Calculated properties

With DFT-r2SCAN, we obtain for TiRuNi3Si3 [Amm2] an atomic volume of 11.9 Å3/atom.

With vdW-DF-cx, we obtain for ZnRu₃Hf₄ [P4/mmm] an atomic volume of 16.8 Å3/atom.